- monoclinic MoSnTe4 in P2/m: r²SCAN+rVV10 Te-site bond length averaged over the 3 nearest neighbours 2.867 Å
- monoclinic PtTe4V in P2/m: PBE+D3(BJ) Te-site bond length averaged over the 3 nearest neighbours 2.705 Å